Relaxed structures from a DFT study of an O vacancy holding one H in amorphous In-Hf oxide (In:Hf = 5:1)

They can include metastable forms and reference structures, such as a clean host or a free molecule. Learned potentials proposed many of the starting structures, and made any amorphous part.

A periodic cell (HHf10In50O94, charge +1), relaxed in r2SCAN:
155
Lattice="12.6403 0 0 0 12.6403 0 0 0 12.6403" pbc="T T T"
O 0.138 4.317 0.112
O 3.618 9.379 0.067
In 1.349 9.542 0.149
O 8.009 5.839 0.192
In 3.571 7.077 0.209
O 2.961 4.889 0.284
O 5.473 6.047 0.319
O 1.781 11.675 0.415
H 9.066 0.509 0.488
In 12.577 0.125 0.645
O 9.124 8.74 0.671
In 0.15 6.503 0.819
Hf 7.314 9.531 1.114
In 9.707 6.762 1.225
In 10.501 10.299 1.201
O 6.737 0.912 1.303
In 8.536 2.197 1.311
O 11.796 1.83 1.531
In 4.008 10.981 1.561
O 10.53 4.526 1.767
O 6.674 7.879 1.933
Hf 6.742 5.648 1.971
O 6.108 10.918 1.971
O 8.631 10.949 2.031
O 2.007 2.881 2.073
O 5.052 4.192 2.148
O 1.342 9.441 2.214
In 12.509 3.703 2.253
O 11.433 7.479 2.273
O 11.718 11.612 2.303
O 7.688 3.793 2.426
O 3.579 6.963 2.363
O 0.935 5.502 2.474
In 2.96 4.873 2.555
O 9.154 1.052 3.005
O 8.599 6.21 2.953
Hf 7.32 12.211 3.01
O 3.116 12.114 3.146
O 4.079 9.602 3.239
In 11.309 0.957 3.362
In 0.902 11.072 3.422
In 2.385 8.264 3.545
In 2.428 1.457 3.565
In 6.058 3.081 3.644
In 5.361 8.082 3.579
In 9.694 4.404 3.719
O 0.673 0.424 3.875
O 6.161 6.153 3.886
O 11.567 3.146 4.158
Hf 11.534 7.805 4.249
O 6.941 1.307 4.287
O 4.267 2.094 4.506
O 9.717 8.79 4.547
O 0.863 7.337 4.622
O 12.093 9.88 4.556
O 5.85 11.619 4.585
O 2.872 4.811 4.702
In 8.335 7.225 4.776
O 10.446 6.098 4.912
In 3.869 11.03 4.942
O 8.342 11.603 4.867
O 2.09 9.951 4.952
In 10.276 10.866 4.99
O 6.744 8.54 5.129
O 8.628 3.321 5.17
O 10.784 0.314 5.258
In 8.898 1.212 5.325
O 3.89 7.489 5.33
O 1.771 2.39 5.484
O 5.649 4.059 5.511
In 5.63 0.75 5.836
In 5.445 6.13 5.918
Hf 3.665 3.478 5.993
In 2.018 6.227 6.012
In 12.442 3.068 6.101
In 6.993 10.386 6.157
O 11.684 7.934 6.438
In 0.616 9.57 6.404
O 7.558 5.952 6.507
O 3.834 12.604 6.584
In 7.472 3.808 6.812
O 4.847 10.204 6.777
In 1.941 0.863 7.043
O 0.587 4.974 7.032
In 11.206 5.94 6.955
O 10.689 10.805 7.043
O 10.72 3.924 7.09
O 1.371 11.505 7.101
O 6.2 2.208 7.217
O 3.883 5.218 7.272
O 1.892 7.877 7.313
In 3.914 8.506 7.279
O 6.659 12.143 7.433
O 9.078 1.145 7.487
O 3.165 2.536 7.655
O 8.154 9.22 7.677
O 0.079 1.748 7.765
In 10.407 8.921 7.79
O 5.473 7.201 7.907
O 9.76 6.86 8.173
In 10.539 12.47 8.249
In 7.609 7.102 8.334
O 0.17 9.415 8.435
In 4.824 11.733 8.448
In 7.244 1.159 8.732
O 7.997 3.257 8.922
In 10.112 3.27 8.93
In 1.481 11.137 9.112
In 0.859 4.84 9.253
Hf 4.432 5.935 9.299
O 3.279 8.847 9.285
Hf 1.327 8.033 9.416
O 2.078 0.667 9.462
O 2.442 6.206 9.53
O 12.4 6.663 9.45
In 3.698 2.396 9.613
O 5.97 10.303 9.623
O 12.289 12.123 9.615
O 5.175 0.896 9.74
In 8.04 9.972 9.725
O 10.646 1.41 9.825
Hf 0.188 1.63 9.826
O 6.639 5.722 9.86
O 10.419 9.023 9.879
O 9.383 11.532 9.863
O 11.953 3.566 10.009
O 3.445 11.206 10.079
O 1.775 3.187 10.187
O 8.138 7.916 10.244
O 4.495 4.226 10.264
O 9.668 4.951 10.334
In 10.367 6.973 10.296
O 1.081 9.716 10.69
O 7.463 0.642 10.832
Hf 4.54 9.541 10.826
In 11.579 10.426 10.785
In 7.777 4.189 10.89
O 4.658 7.415 10.858
In 9.498 0.519 11.37
In 2.823 0.063 11.523
In 6.755 7.118 11.583
O 0.869 1.313 11.811
Hf 5.905 0.989 12.036
O 3.814 2.006 11.966
O 6.47 3.003 12.048
In 10.852 4.204 12.036
O 6.411 9.262 12.003
O 9.253 2.866 12.059
O 11.019 6.385 12.235
O 10.982 11.87 12.231
O 1.581 7.45 12.309
In 1.828 3.156 12.402
O 4.66 12.056 12.439
In 4.78 4.063 12.456
O 11.895 9.38 12.628

A periodic cell (HHf10In50O94, charge +1), relaxed in HSE06:
155
Lattice="12.6403 0 0 0 12.6403 0 0 0 12.6403" pbc="T T T"
O 0.123 4.306 0.124
O 3.613 9.39 0.063
In 1.337 9.539 0.138
O 8.008 5.893 0.231
In 3.576 7.082 0.241
O 2.962 4.877 0.292
O 5.473 6.053 0.33
O 1.741 11.676 0.348
H 9.035 0.512 0.459
In 12.57 0.129 0.619
O 9.127 8.767 0.698
In 0.144 6.465 0.855
Hf 7.304 9.533 1.123
In 9.705 6.802 1.241
In 10.482 10.348 1.181
O 6.726 0.932 1.282
In 8.508 2.204 1.313
O 11.816 1.814 1.546
In 4.018 10.981 1.56
O 10.544 4.505 1.791
Hf 6.75 5.661 1.984
O 6.673 7.894 1.97
O 6.107 10.93 1.966
O 8.618 10.968 2.013
O 2.016 2.873 2.082
O 5.047 4.208 2.159
O 1.372 9.49 2.203
In 12.517 3.675 2.269
O 11.441 7.457 2.29
O 11.72 11.622 2.282
O 7.67 3.794 2.435
O 3.567 6.959 2.382
O 0.932 5.461 2.493
In 2.956 4.867 2.561
O 9.145 1.051 2.983
O 8.616 6.205 2.967
Hf 7.32 12.225 3.006
O 3.13 12.122 3.125
O 4.092 9.599 3.243
In 11.309 0.941 3.353
In 0.883 11.078 3.419
In 2.385 8.294 3.522
In 2.429 1.45 3.562
In 6.038 3.075 3.631
In 5.36 8.082 3.612
In 9.719 4.405 3.73
O 0.681 0.419 3.868
O 6.185 6.17 3.911
O 11.587 3.131 4.175
O 6.942 1.318 4.288
Hf 11.534 7.8 4.263
O 4.265 2.09 4.503
O 0.883 7.363 4.609
O 9.719 8.773 4.555
O 12.086 9.886 4.568
O 5.843 11.635 4.586
O 2.88 4.813 4.708
In 8.318 7.229 4.766
O 10.463 6.087 4.92
O 2.091 9.978 4.933
In 3.87 11.043 4.928
O 8.33 11.587 4.855
In 10.257 10.846 5.012
O 6.762 8.564 5.124
O 10.761 0.279 5.216
O 8.682 3.308 5.183
In 8.902 1.198 5.314
O 3.921 7.481 5.342
O 1.783 2.383 5.494
O 5.656 4.046 5.501
In 5.629 0.75 5.834
In 5.446 6.104 5.929
Hf 3.666 3.472 5.993
In 2.023 6.238 5.986
In 12.466 3.079 6.109
In 6.979 10.395 6.153
O 11.688 7.927 6.443
In 0.638 9.586 6.383
O 7.557 5.944 6.514
O 3.84 12.601 6.576
In 7.488 3.8 6.783
O 4.838 10.204 6.768
In 1.956 0.864 7.05
O 0.6 4.99 7.019
In 11.206 5.938 6.95
O 10.759 3.928 7.12
O 10.646 10.795 7.06
O 1.385 11.516 7.114
O 6.237 2.2 7.194
O 3.898 5.206 7.271
O 1.919 7.884 7.28
In 3.943 8.498 7.273
O 6.638 12.133 7.437
O 9.061 1.086 7.466
O 3.199 2.514 7.657
O 8.149 9.209 7.674
O 0.117 1.77 7.768
In 10.412 8.907 7.794
O 5.484 7.188 7.915
O 9.768 6.851 8.181
In 7.619 7.093 8.338
In 10.496 12.44 8.281
O 0.193 9.423 8.393
In 4.814 11.731 8.447
In 7.246 1.157 8.707
O 8.028 3.261 8.892
In 10.133 3.292 8.951
In 1.458 11.138 9.116
In 0.856 4.834 9.239
Hf 4.426 5.942 9.305
O 3.296 8.814 9.274
O 12.41 6.654 9.446
Hf 1.332 8.028 9.358
O 2.064 0.658 9.488
O 2.433 6.2 9.51
In 3.693 2.408 9.621
O 5.957 10.307 9.634
O 12.266 12.109 9.614
O 5.156 0.898 9.732
In 8.011 9.963 9.698
O 10.63 1.409 9.817
Hf 0.185 1.632 9.825
O 6.651 5.719 9.879
O 10.462 8.995 9.873
O 9.355 11.503 9.883
O 11.96 3.565 10.011
O 3.432 11.189 10.062
O 1.775 3.194 10.179
O 8.129 7.928 10.235
O 4.488 4.235 10.264
In 10.395 6.958 10.298
O 9.67 4.95 10.362
O 1.068 9.671 10.667
O 7.458 0.686 10.797
Hf 4.528 9.522 10.822
In 11.574 10.416 10.794
In 7.773 4.165 10.856
O 4.65 7.4 10.876
In 9.477 0.52 11.357
In 2.824 0.062 11.51
In 6.76 7.114 11.585
O 0.856 1.342 11.811
O 3.809 2.014 11.95
Hf 5.889 1.006 12.012
O 6.453 3.022 12.026
O 6.397 9.238 12.018
O 9.235 2.892 12.084
In 10.827 4.218 12.089
O 10.97 11.885 12.213
O 11.012 6.388 12.259
In 1.819 3.166 12.395
O 1.583 7.445 12.418
O 4.644 12.082 12.447
In 4.778 4.083 12.454
O 11.888 9.423 12.638

A periodic cell (HHf10In50O94, charge +1), relaxed in r2SCAN:
155
Lattice="12.6403 0 0 0 12.6403 0 0 0 12.6403" pbc="T T T"
Hf 5.999 0.871 0.003
O 3.605 9.374 0.032
O 11.855 9.642 0.017
O 4.508 12.178 0.04
O 0.071 4.277 0.128
In 1.31 9.551 0.107
In 3.562 7.033 0.185
O 2.962 4.893 0.266
O 5.501 5.979 0.304
O 8.045 5.957 0.269
O 1.616 11.706 0.284
In 12.425 0.135 0.522
O 9.115 8.898 0.547
In 0.147 6.414 0.801
Hf 7.279 9.636 1.029
In 9.669 6.965 1.172
In 10.389 10.484 1.203
In 9.178 2.483 1.547
O 11.673 1.799 1.555
In 3.951 10.887 1.614
O 10.452 4.239 1.809
O 6.403 1.108 1.915
O 6.749 7.961 1.888
Hf 6.809 5.601 1.958
O 6.08 10.97 1.959
O 1.989 2.837 2.081
O 5.032 4.127 2.09
O 8.584 10.944 2.143
O 11.451 7.417 2.228
O 1.514 9.512 2.166
In 12.543 3.625 2.262
O 3.593 6.956 2.337
O 11.768 11.653 2.276
O 7.675 3.778 2.369
In 2.983 4.854 2.535
O 0.931 5.436 2.472
O 8.691 6.213 2.943
O 9.208 0.982 2.967
Hf 7.288 12.198 3.136
O 3.086 12.067 3.16
O 4.117 9.59 3.298
In 11.42 0.893 3.413
In 6.056 2.809 3.398
In 0.939 11.075 3.395
In 5.429 8.1 3.511
In 2.427 8.263 3.543
In 2.463 1.425 3.566
In 9.835 4.513 3.82
O 6.2 6.193 3.828
O 0.732 0.396 3.992
O 11.655 3.105 4.172
Hf 11.579 7.805 4.211
O 9.743 8.772 4.444
O 7.065 1.304 4.474
O 4.311 1.999 4.489
O 12.123 9.87 4.494
O 0.895 7.313 4.568
O 5.841 11.635 4.61
O 2.923 4.773 4.678
In 8.325 7.266 4.725
O 10.565 6.128 4.936
O 8.357 11.573 4.928
O 2.1 9.945 4.966
In 10.271 10.797 4.969
In 3.875 11.027 4.977
O 8.793 3.336 5.127
O 6.758 8.585 5.091
O 10.833 0.211 5.246
In 9.019 1.233 5.271
O 3.893 7.456 5.309
O 5.676 4.008 5.36
O 1.853 2.371 5.502
In 5.445 6.09 5.841
In 5.662 0.748 5.911
Hf 3.731 3.435 5.964
In 2.068 6.219 5.96
In 12.551 3.08 6.095
In 7.02 10.367 6.182
O 7.56 6.002 6.394
O 11.685 7.977 6.402
In 0.603 9.611 6.397
In 7.443 3.818 6.59
O 3.865 12.56 6.635
O 4.87 10.163 6.772
O 10.868 3.977 7.028
O 0.689 4.976 7.005
In 11.311 5.992 6.99
O 10.77 10.764 7.011
In 1.985 0.841 7.073
O 3.943 5.163 7.24
O 1.382 11.496 7.175
O 6.264 2.197 7.263
O 1.879 7.865 7.274
In 3.908 8.474 7.253
O 9.338 1.229 7.363
O 6.706 12.119 7.438
O 0.096 1.693 7.736
O 3.262 2.486 7.659
O 8.193 9.183 7.669
In 10.456 8.915 7.847
O 5.471 7.176 7.883
In 10.725 12.485 8.139
O 9.773 6.822 8.179
In 7.615 7.068 8.272
O 0.14 9.395 8.411
In 4.87 11.653 8.437
In 7.608 1.17 8.581
O 8.114 3.513 8.57
In 10.156 3.255 8.79
In 0.857 4.849 9.199
O 3.252 8.837 9.248
In 1.495 11.103 9.185
Hf 4.437 5.899 9.258
O 12.35 6.633 9.364
Hf 1.295 8.016 9.369
O 2.076 0.675 9.521
O 2.444 6.192 9.495
O 5.97 10.231 9.59
O 10.682 1.411 9.73
In 3.623 2.416 9.661
In 8.039 9.925 9.724
O 9.414 11.488 9.743
O 12.311 12.105 9.674
Hf 0.17 1.651 9.836
O 6.607 5.702 9.814
O 4.995 0.763 9.885
H 5.891 1.158 9.909
O 10.419 8.972 9.934
O 11.915 3.612 9.971
O 3.47 11.186 10.128
O 1.721 3.217 10.151
O 8.126 7.854 10.214
O 4.548 4.188 10.252
In 10.283 6.899 10.298
O 9.526 4.828 10.421
In 7.584 3.981 10.567
O 1.03 9.633 10.666
O 4.622 7.349 10.842
Hf 4.523 9.465 10.797
In 11.418 10.524 10.807
In 9.213 0.55 11.123
In 2.827 0.089 11.553
In 6.756 7.059 11.576
O 0.711 1.412 11.806
O 6.457 2.805 11.936
In 10.825 4.125 11.933
O 6.357 9.201 11.95
O 3.636 2.091 11.985
O 9.397 2.53 12.136
O 7.509 12.472 12.13
O 10.981 6.338 12.234
O 1.545 7.441 12.343
O 10.642 12.049 12.255
In 1.8 3.177 12.396
In 4.796 3.988 12.458

A periodic cell (HHf10In50O94, charge +1), relaxed in HSE06:
155
Lattice="12.6403 0 0 0 12.6403 0 0 0 12.6403" pbc="T T T"
Hf 5.982 0.901 0.015
O 3.604 9.389 0.025
O 11.851 9.677 0.008
O 4.498 12.2 0.049
O 0.059 4.272 0.143
In 1.3 9.558 0.086
In 3.559 7.03 0.204
O 1.576 11.715 0.189
O 2.96 4.885 0.267
O 5.504 5.978 0.313
O 8.04 6.009 0.303
In 12.419 0.146 0.502
O 9.125 8.907 0.586
In 0.134 6.385 0.826
Hf 7.277 9.629 1.042
In 9.673 6.978 1.19
In 10.383 10.517 1.192
O 11.722 1.782 1.589
In 9.172 2.507 1.58
In 3.961 10.889 1.613
O 6.387 1.113 1.923
O 10.463 4.209 1.869
O 6.747 7.973 1.927
Hf 6.814 5.609 1.97
O 6.082 10.973 1.954
O 2.005 2.833 2.094
O 5.017 4.131 2.095
O 1.548 9.575 2.142
O 8.577 10.961 2.122
O 11.452 7.402 2.24
In 12.557 3.601 2.28
O 7.642 3.773 2.348
O 3.58 6.956 2.346
O 11.777 11.656 2.258
In 2.978 4.849 2.54
O 0.93 5.407 2.481
O 9.21 0.99 2.965
O 8.711 6.196 2.972
O 3.098 12.076 3.144
Hf 7.288 12.203 3.136
O 4.121 9.59 3.296
In 11.434 0.878 3.416
In 6.042 2.803 3.386
In 0.927 11.082 3.396
In 5.415 8.097 3.535
In 2.42 8.295 3.504
In 2.471 1.421 3.567
O 6.209 6.207 3.843
In 9.895 4.517 3.863
O 0.746 0.39 3.992
O 11.693 3.09 4.2
Hf 11.581 7.799 4.229
O 7.07 1.309 4.472
O 4.316 2.002 4.488
O 0.918 7.344 4.547
O 9.745 8.747 4.472
O 12.117 9.879 4.512
O 5.835 11.648 4.608
O 2.933 4.776 4.684
In 8.288 7.279 4.706
O 2.102 9.968 4.946
O 8.346 11.546 4.915
O 10.645 6.104 4.952
In 10.257 10.778 4.996
In 3.875 11.041 4.961
O 8.826 3.329 5.124
O 6.757 8.61 5.082
O 10.811 0.179 5.212
In 9.024 1.225 5.257
O 3.919 7.45 5.314
O 5.68 4.009 5.356
O 1.873 2.365 5.507
In 5.443 6.073 5.847
In 5.668 0.746 5.906
In 2.075 6.233 5.926
Hf 3.735 3.431 5.968
In 12.584 3.098 6.107
In 7.008 10.376 6.179
O 7.558 6.011 6.384
O 11.698 7.977 6.411
In 0.631 9.622 6.381
In 7.453 3.818 6.55
O 3.872 12.56 6.618
O 4.861 10.166 6.761
O 0.716 4.993 6.992
In 11.332 5.999 7.012
O 10.703 10.759 7.038
In 2 0.842 7.076
O 10.913 3.987 7.061
O 6.295 2.196 7.232
O 3.96 5.155 7.243
O 1.907 7.872 7.24
In 3.936 8.466 7.242
O 1.403 11.505 7.188
O 9.316 1.189 7.345
O 6.691 12.114 7.442
O 0.157 1.744 7.747
O 3.287 2.47 7.664
O 8.181 9.174 7.671
In 10.461 8.899 7.849
O 5.48 7.168 7.887
O 9.774 6.815 8.185
In 10.636 12.443 8.196
In 7.621 7.062 8.267
O 0.163 9.406 8.375
In 4.858 11.643 8.424
O 8.132 3.559 8.518
In 7.596 1.186 8.568
In 10.154 3.262 8.79
In 0.853 4.838 9.181
O 3.279 8.79 9.233
In 1.462 11.102 9.192
Hf 4.43 5.91 9.261
O 12.35 6.617 9.327
Hf 1.306 8.008 9.315
O 2.431 6.182 9.486
O 2.054 0.663 9.558
O 5.957 10.233 9.597
O 10.663 1.41 9.71
In 3.606 2.434 9.666
In 8.008 9.911 9.702
O 12.275 12.088 9.67
O 4.956 0.767 9.842
Hf 0.159 1.649 9.833
O 6.603 5.711 9.823
O 9.388 11.455 9.79
H 5.853 1.132 9.918
O 10.46 8.941 9.923
O 11.904 3.615 9.972
O 1.711 3.225 10.146
O 3.459 11.163 10.094
O 4.544 4.195 10.248
O 8.126 7.854 10.209
In 10.284 6.881 10.299
O 9.501 4.803 10.443
In 7.548 3.966 10.502
O 1.048 9.584 10.641
Hf 4.513 9.448 10.791
In 11.384 10.521 10.813
O 4.613 7.335 10.869
In 9.2 0.572 11.139
In 2.848 0.077 11.526
In 6.759 7.057 11.58
O 0.659 1.462 11.807
O 6.446 2.828 11.918
In 10.831 4.107 11.923
O 3.625 2.097 11.971
O 6.357 9.183 11.96
O 7.491 12.527 12.122
O 9.45 2.504 12.188
O 10.967 6.322 12.241
O 10.633 12.063 12.25
In 1.79 3.179 12.394
O 1.543 7.444 12.447
In 4.791 4.006 12.457

A periodic cell (HHf10In50O94, charge +1), relaxed in r2SCAN:
155
Lattice="12.6403 0 0 0 12.6403 0 0 0 12.6403" pbc="T T T"
Hf 5.908 0.925 0.003
O 3.625 9.349 0.052
In 1.244 9.56 0.07
O 0.081 4.247 0.157
In 3.565 7.064 0.236
O 2.959 4.903 0.311
O 8.051 5.904 0.277
O 5.507 6.012 0.345
O 1.618 11.707 0.285
In 12.4 0.114 0.515
O 9.111 8.893 0.613
In 0.157 6.359 0.844
Hf 7.261 9.661 1.037
In 9.683 6.932 1.178
In 10.335 10.549 1.173
O 11.634 1.812 1.528
In 9.22 2.527 1.548
In 3.883 10.899 1.593
O 10.469 4.269 1.91
O 6.706 7.98 1.862
O 6.293 1.111 1.959
Hf 6.815 5.6 1.99
O 6.038 10.964 1.978
O 1.993 2.84 2.099
O 5.064 4.168 2.124
O 1.543 9.584 2.136
O 11.471 7.409 2.218
O 8.547 10.954 2.187
In 12.53 3.614 2.291
O 11.72 11.661 2.299
O 3.591 6.961 2.385
O 7.714 3.786 2.476
O 0.931 5.414 2.546
In 2.994 4.852 2.571
O 9.211 1.025 3.007
O 8.702 6.219 2.962
Hf 7.222 12.221 3.134
O 3.082 12.093 3.168
O 4.093 9.613 3.303
In 11.404 0.913 3.401
In 6.048 2.808 3.418
In 0.906 11.097 3.399
In 5.428 8.145 3.536
In 2.408 8.303 3.515
In 2.467 1.444 3.597
In 9.778 4.464 3.898
O 6.253 6.26 3.858
O 0.713 0.428 3.955
O 11.641 3.054 4.196
Hf 11.555 7.724 4.211
O 9.725 8.692 4.417
O 12.097 9.827 4.439
O 7.059 1.315 4.531
O 4.319 1.991 4.532
O 0.91 7.371 4.596
O 5.838 11.66 4.637
O 3.022 4.76 4.715
In 8.259 7.255 4.736
In 10.215 10.708 4.864
O 10.646 6.044 4.964
O 2.08 10.005 4.984
In 3.873 11.05 4.955
O 8.357 11.611 4.951
O 6.771 8.667 5.098
O 10.883 0.156 5.26
In 9.01 1.153 5.3
O 8.85 3.255 5.303
O 5.731 4.031 5.319
O 3.943 7.477 5.304
O 1.869 2.403 5.509
In 5.629 0.761 5.942
In 5.462 6.084 5.852
In 2.117 6.212 5.923
Hf 3.812 3.42 6.046
In 12.577 3.172 6.075
In 0.588 9.488 6.317
In 7.006 10.417 6.267
O 7.567 5.982 6.42
O 11.64 7.988 6.423
O 3.776 12.565 6.649
In 7.398 3.789 6.662
O 4.854 10.225 6.779
O 10.642 10.709 6.919
O 0.74 4.985 6.978
In 1.986 0.927 7.116
O 10.897 3.99 7.093
In 11.353 6.01 7.082
O 0.931 11.744 7.093
O 1.937 7.833 7.235
In 3.975 8.48 7.238
O 5.933 2.343 7.299
O 4.021 5.165 7.265
O 9.613 1.053 7.431
In 11.533 12.499 7.4
O 6.678 12.25 7.479
O 0.005 1.727 7.715
O 3.105 2.616 7.737
In 10.304 8.933 7.824
O 8.094 9.2 7.763
O 5.515 7.18 7.91
H 9.08 0.433 7.959
O 9.744 6.839 8.165
In 7.625 7.039 8.327
O 0.316 9.475 8.332
In 4.794 11.728 8.479
O 8.041 3.378 8.651
In 10.133 3.187 8.798
In 6.994 1.328 8.958
In 0.956 4.809 9.169
O 12.387 6.595 9.239
O 3.315 8.766 9.213
In 1.39 11.125 9.169
Hf 4.471 5.918 9.295
Hf 1.332 8.009 9.321
O 1.996 0.647 9.468
O 2.475 6.191 9.517
O 5.844 10.239 9.554
O 12.21 12.141 9.598
In 3.688 2.392 9.69
O 5.071 0.816 9.792
Hf 0.108 1.668 9.895
O 11.981 3.658 9.918
O 6.646 5.687 9.884
O 10.66 8.921 9.853
In 7.845 9.881 9.897
O 10.677 1.552 10
O 9.221 11.352 10.02
O 3.372 11.168 10.086
O 1.763 3.181 10.211
O 4.524 4.213 10.284
O 9.604 4.86 10.324
In 10.361 6.916 10.276
O 8.214 7.828 10.275
O 1.17 9.543 10.639
In 11.14 10.696 10.744
In 7.716 4.027 10.751
Hf 4.449 9.464 10.783
O 4.647 7.356 10.886
In 9.103 0.599 11.07
In 2.807 0.08 11.519
In 6.774 7.072 11.611
O 0.729 1.389 11.82
In 10.893 4.116 11.839
O 6.444 9.264 11.871
O 3.682 2.059 12.033
O 6.446 2.864 12.01
O 9.279 2.738 12.137
O 11.004 6.319 12.233
O 7.466 12.572 12.222
O 10.54 12.194 12.321
In 1.831 3.157 12.426
In 4.795 4.042 12.461
O 1.536 7.445 12.457
O 11.821 9.855 12.552
O 4.492 12.131 12.628

A periodic cell (HHf10In50O94, charge +1), relaxed in HSE06:
155
Lattice="12.6403 0 0 0 12.6403 0 0 0 12.6403" pbc="T T T"
Hf 5.896 0.955 0.015
O 4.476 12.16 0.008
O 3.63 9.359 0.056
In 1.218 9.572 0.051
O 0.07 4.252 0.163
O 1.564 11.721 0.179
O 2.958 4.898 0.307
O 8.046 5.959 0.322
In 3.562 7.072 0.258
O 5.506 6.015 0.364
In 12.386 0.136 0.487
O 9.118 8.903 0.656
In 0.137 6.345 0.867
Hf 7.257 9.645 1.059
In 10.323 10.587 1.147
In 9.681 6.947 1.205
O 11.656 1.807 1.546
In 9.214 2.557 1.564
In 3.899 10.898 1.598
O 6.705 7.986 1.92
O 6.277 1.114 1.969
O 10.476 4.248 1.966
Hf 6.817 5.6 2.008
O 6.037 10.963 1.978
O 2 2.836 2.107
O 5.042 4.169 2.136
O 1.558 9.647 2.11
O 11.462 7.399 2.239
O 8.538 10.974 2.166
In 12.539 3.595 2.297
O 11.725 11.668 2.267
O 7.675 3.777 2.445
O 3.571 6.963 2.398
O 0.926 5.39 2.546
In 2.983 4.846 2.566
O 9.22 1.046 3.004
O 8.72 6.198 3.008
Hf 7.214 12.224 3.134
O 3.091 12.099 3.156
O 4.087 9.606 3.308
In 11.408 0.902 3.395
In 6.035 2.803 3.413
In 0.884 11.105 3.398
In 2.384 8.335 3.468
In 2.469 1.439 3.594
In 5.395 8.123 3.563
O 0.717 0.426 3.938
In 9.842 4.471 3.945
O 6.25 6.255 3.88
O 11.673 3.036 4.215
Hf 11.554 7.722 4.232
O 12.081 9.838 4.445
O 7.058 1.313 4.529
O 4.315 1.991 4.534
O 9.72 8.664 4.484
O 0.926 7.4 4.576
O 5.826 11.668 4.636
O 3.001 4.762 4.711
In 8.211 7.267 4.727
In 10.2 10.692 4.9
In 3.866 11.056 4.946
O 8.35 11.594 4.942
O 10.753 6.013 4.984
O 2.066 10.027 4.964
O 6.754 8.683 5.091
O 10.871 0.131 5.235
In 9.014 1.152 5.272
O 8.865 3.254 5.292
O 5.724 4.011 5.338
O 3.971 7.453 5.316
O 1.871 2.39 5.519
In 5.632 0.755 5.945
In 5.465 6.054 5.871
In 2.115 6.228 5.893
Hf 3.789 3.425 6.03
In 12.594 3.18 6.084
In 0.601 9.496 6.307
In 6.988 10.417 6.258
O 7.568 5.977 6.418
O 11.661 7.996 6.439
In 7.417 3.776 6.647
O 3.779 12.555 6.638
O 4.84 10.217 6.768
O 10.641 10.711 6.941
O 0.767 4.988 6.973
In 1.999 0.921 7.123
O 10.935 4.005 7.116
In 11.379 6.021 7.104
O 0.93 11.762 7.105
O 1.964 7.835 7.206
In 4.005 8.461 7.225
O 6.03 2.298 7.294
O 4.027 5.151 7.27
O 9.629 1.049 7.389
In 11.543 12.505 7.378
O 6.663 12.214 7.475
O 0.016 1.724 7.707
O 3.155 2.574 7.725
In 10.291 8.925 7.814
O 8.089 9.189 7.756
H 9.086 0.455 7.926
O 5.531 7.16 7.917
O 9.749 6.838 8.167
In 7.635 7.019 8.332
O 0.368 9.487 8.315
In 4.792 11.713 8.471
O 8.072 3.43 8.627
In 10.14 3.202 8.797
In 6.998 1.304 8.961
In 0.948 4.804 9.159
O 12.391 6.588 9.22
O 3.355 8.71 9.195
In 1.371 11.125 9.188
Hf 4.465 5.927 9.304
Hf 1.358 7.996 9.279
O 1.978 0.633 9.496
O 2.465 6.175 9.516
O 5.833 10.231 9.571
O 12.192 12.129 9.598
In 3.688 2.404 9.69
O 5.048 0.816 9.753
O 10.682 8.915 9.829
Hf 0.098 1.665 9.894
O 11.977 3.662 9.926
O 6.647 5.686 9.908
In 7.822 9.862 9.874
O 10.663 1.555 9.972
O 3.369 11.149 10.055
O 9.179 11.325 10.069
O 1.759 3.182 10.183
O 4.515 4.22 10.284
O 9.598 4.872 10.345
In 10.363 6.924 10.28
O 8.209 7.825 10.269
O 1.235 9.488 10.627
In 7.713 4.005 10.709
In 11.099 10.703 10.731
Hf 4.435 9.442 10.781
O 4.635 7.338 10.917
In 9.088 0.612 11.051
In 2.827 0.073 11.493
In 6.776 7.064 11.62
O 0.681 1.448 11.82
In 10.895 4.123 11.832
O 6.441 9.234 11.894
O 3.663 2.068 12.009
O 6.434 2.892 11.999
O 9.298 2.756 12.16
O 10.991 6.325 12.246
O 7.458 12.638 12.221
O 10.531 12.214 12.304
In 1.822 3.17 12.407
In 4.792 4.066 12.457
O 11.802 9.873 12.52
O 1.533 7.46 12.565
